{"formula": "W(110) (bare) against a-Si3N4 terminated by NH2 at 4.3 per nm² and NH at 4.3 per nm²", "case": "initial uptake of HfI4 after the inhibitor bis(dimethylamino)dimethylsilane (100 Pa; a full layer wherever it stays), p_precursor = 10 Pa", "xc": "transition-state theory on r²SCAN+rVV10 (no better than guessing on published processes)", "remark": "this method missed its lab check on sticking probabilities; first steps on ideal surfaces, not a film's selectivity; one patch of a glass that a learned potential made; the limits are for a further step that takes 1 s or no time; the slab has a lower form; this approach missed its lab check on selectivity; uptake on Si3N4 may be too high; uptake on W(110) is rough", "lower bound on the uptake rate on W(110) relative to that on Si3N4 at 150 °C, as log10": -11.0, "lower bound on the uptake rate on W(110) relative to that on Si3N4 at 250 °C, as log10": -9.8, "lower bound on the uptake rate on W(110) relative to that on Si3N4 at 350 °C, as log10": -8.9, "upper estimate of log10 of the uptake rate on W(110) relative to Si3N4 at 150 °C": -8.0, "upper estimate of log10 of the uptake rate on W(110) relative to Si3N4 at 250 °C": -7.5, "upper estimate of log10 of the uptake rate on W(110) relative to Si3N4 at 350 °C": -7.0}